Mg2RhNiSb2 (space group Ibam, no. 72), (010) facet, 6.2 Å film; HSE06; work function: 4.19 eV
Zr2O (space group P42/mnm), (001) surface, 4.9 Å film; LDA; calculated band gap: 0.00 eV
Sr3CaN2H2 (space group R-3m, no. 166); r2SCAN; density: 3.661 g/cm³; mean distance to the nearest neighbour: 2.576 Å; lattice constant a: 7.492 Å; lattice constant c: 18.64 Å; mean distance from Sr to its 6 nearest neighbours: 2.666 Å; mean distance from Ca to its 6 nearest neighbours: 2.683 Å
In4S2Se3Te (space group Pm, no. 6); r2SCAN+D3(BJ) (remark: doubtful: the gap is so narrow that the bands may be inverted); hole mass (harmonic mean over directions): 0.472 m_e
Hf2TaGe2 (space group P4/mbm), neutral Ge vacancy, 30-atom cell, from the pure elements; r2SCAN; formation energy: 3.52 eV
MgNi2Cu3 (space group P6/mmm, no. 191); PBEsol; density of states within about 0.4 eV of the Fermi level: 0.717 states/eV per atom
Rb2CaAgF6 (space group P4/mmm), neutral Rb vacancy, 30-atom cell; PBEsol; density of states within about 0.4 eV of the Fermi level: 0.231 states/eV per atom
BeHg4Te5 (space group Cm, no. 8), (010) facet, 6.7 Å film; r2SCAN+D4; calculated band gap: 1.22 eV
AlSe (space group R-3m, no. 166); LDA; volume: 23.9 Å³ per atom
W3CrCN3 (space group P3m1, no. 156), neutral point defect Cr_W (site 2 of 3), 32-atom cell, from the pure elements; r2SCAN+rVV10; formation energy: -0.15 eV
Ca3Zn8In3 (space group C2/m); vdW-DF2; density of states within about 0.4 eV of the Fermi level: 0.408 states/eV per atom
InAl4N5 (space group I-4, no. 82), (100) facet, 7.1 Å film; HSE06; ionization energy: 6.47 eV